Calculated properties

Na3LiWO5 (P-1), at 300 K | r2SCAN | a-axis lattice thermal conductivity of a single 100 nm grain: 2.2 W m-1 K-1 | phonon thermal conductivity in the b direction inside one 100 nm grain: 2.2 W m-1 K-1 | phonon thermal conductivity in the c direction inside one 100 nm grain: 1.6 W m-1 K-1
InIr<sub>2</sub>SbTa<sub>2</sub> (I-42d, #122), at 600 K | r2SCAN | median mean free path Λ of thermal energy carriers: 34 nm | median v<sub>g</sub> (heat carriers): 2.3 km s⁻¹ | median τ<sub>ph</sub> (heat carriers): 11 ps
CdC<sub>4</sub>N<sub>2</sub>H<sub>4</sub>Cl<sub>2</sub> (C2/m, #12) | r2SCAN+rVV10 | average Cd vibrational frequency ω<sub>av</sub>: 109 cm⁻¹ | average C vibrational frequency ω<sub>av</sub>: 853 cm⁻¹ | average N vibrational frequency ω<sub>av</sub>: 714 cm⁻¹ | average H vibrational frequency ω<sub>av</sub>: 1678 cm⁻¹ | average Cl vibrational frequency ω<sub>av</sub>: 155 cm⁻¹
GaRhS<sub>3</sub> (Pnma, #62), at 300 K | r2SCAN | cubic anharmonic force as a percentage of the harmonic force at classical thermal displacements: 15 | four-phonon percentage of the total scattering rate of heat-carrying phonons: 5 | percentage of lattice thermal conductivity from wave-like tunnelling: 0.00
α-Cr<sub>2</sub>O<sub>3</sub>, Cr 2p level, reference: chromium, in space group 229 | r2SCAN | BE relative to the VBM: 574.66 eV | core-level binding energy shift: 0.40 eV | initial-state component of the XPS chemical shift: -1.32 eV | core-level shift due to final-state effects: 1.72 eV
In<sub>6</sub>O<sub>12</sub>Te (R-3, #148), hole carriers | HSE06+SOC (remark: The holes are so heavy that they may hop rather than move in bands, which the calculation assumes) | thermopower at 900 K for a doping level of 1e+18 cm⁻³: 928 uV/K | thermopower at 900 K for a doping level of 1e+19 cm⁻³: 730 uV/K | thermopower at 900 K for a doping level of 1e+20 cm⁻³: 532 uV/K | thermopower at 900 K for a doping level of 1e+21 cm⁻³: 333 uV/K
As<sub>2</sub>CaCu<sub>4</sub> (R-3m, #166) | HSE06+SOC | undoped electrical conductivity over relaxation time at 300 K: 180 ×10¹⁸ per Ω m s | undoped electrical conductivity over relaxation time at 600 K: 180 ×10¹⁸ per Ω m s | undoped electrical conductivity over relaxation time at 900 K: 170 ×10¹⁸ per Ω m s
Na2P2S6 (P21/m), holes | HSE06+SOC | thermopower at 300 K for a doping level of 1e+18 cm⁻³: 691 uV/K | thermopower at 300 K for a doping level of 1e+19 cm⁻³: 493 uV/K | thermopower at 300 K for a doping level of 1e+20 cm⁻³: 298 uV/K | thermopower at 300 K for a doping level of 1e+21 cm⁻³: 118 uV/K
AgAlBaF<sub>6</sub> (P312, #149) | r2SCAN (remark: has imaginary modes) | minimum phonon frequency (negative if imaginary): -53 cm⁻¹ | highest lattice vibrational frequency: 641 cm⁻¹ | highest zone-centre LO frequency: 641 cm⁻¹
BaMgSn (Pnma, #62), at 300 K | r2SCAN | a-axis lattice thermal conductivity of a single 100 nm grain: 1.6 W m-1 K-1 | phonon thermal conductivity in the b direction inside one 100 nm grain: 1.9 W m-1 K-1 | phonon thermal conductivity in the c direction inside one 100 nm grain: 1.4 W m-1 K-1
Ni2GaSbO6 (R3), at 300 K | r2SCAN+U | lattice thermal conductivity κ<sub>L</sub> in the a direction: 13 W m-1 K-1 | lattice thermal conductivity along [010]: 13 W m-1 K-1 | LTC along the c-axis: 14 W m-1 K-1
ordered inverse spinel Mg<sub>2</sub>O<sub>4</sub>Sn (P4<sub>1</sub>22, #91), at 600 K | r2SCAN | lattice thermal conductivity κ<sub>L</sub> in the a direction: 7.5 W m-1 K-1 | lattice thermal conductivity along [010]: 7.5 W m-1 K-1 | LTC along the c-axis: 8.2 W m-1 K-1